We ran DFT-r2SCAN on InZnTi6 in Pm-3 and found that its relative change in magnetic moment per unit volumetric strain, (dM/M)/(dV/V) is 4.74 and its bulk modulus of elasticity is 108 GPa.
When ZnNiCoHf in F-43m is calculated with DFT-r2SCAN, the relative change in magnetic moment per unit volumetric strain, (dM/M)/(dV/V) is 1.38 and the bulk modulus of elasticity is 160 GPa.
When Ba8Ag in I4/mmm is calculated with DFT-r2SCAN, the relative change in magnetic moment per unit volumetric strain, (dM/M)/(dV/V) is 0.49 and the bulk modulus of elasticity is 8.8 GPa.
We ran DFT-r2SCAN on La5Mg4In in P4/mmm and found that its relative change in magnetic moment per unit volumetric strain, (dM/M)/(dV/V) is 4.89 and its bulk modulus of elasticity is 35.8 GPa.
When NiCo2 in I4/mmm is calculated with DFT-r2SCAN, the relative change in magnetic moment per unit volumetric strain, (dM/M)/(dV/V) is 0.51 and the bulk modulus of elasticity is 209 GPa.
When In3CoLa3Ge2 in P-62m is calculated with DFT-r2SCAN, the relative change in magnetic moment per unit volumetric strain, (dM/M)/(dV/V) is 1.77 and the bulk modulus of elasticity is 68.6 GPa.
We ran DFT-r2SCAN on Fe4YSi in Cmmm and found that its relative change in magnetic moment per unit volumetric strain, (dM/M)/(dV/V) is 0.80 and its bulk modulus of elasticity is 127 GPa.
When Sc3Co2In in P4/mmm is calculated with DFT-r2SCAN, the relative change in magnetic moment per unit volumetric strain, (dM/M)/(dV/V) is 1.16 and the bulk modulus of elasticity is 89.1 GPa.
We ran DFT-r2SCAN on Rh2MoV5 in Amm2 and found that its relative change in magnetic moment per unit volumetric strain, (dM/M)/(dV/V) is 12.5 and its bulk modulus of elasticity is 208 GPa.
When NiTi3V2P6O24 in R3 is calculated with r2SCAN+U, the relative change in magnetic moment per unit volumetric strain, (dM/M)/(dV/V) is -0.01 and the bulk modulus of elasticity is 136 GPa.
When NiSr2SbO6 in C2/m is calculated with r2SCAN+U, the relative change in magnetic moment per unit volumetric strain, (dM/M)/(dV/V) is 2.31 and the bulk modulus of elasticity is 133 GPa.
When Ni5Co in P-6m2 is calculated with DFT-r2SCAN, the relative change in magnetic moment per unit volumetric strain, (dM/M)/(dV/V) is 0.58 and the bulk modulus of elasticity is 218 GPa.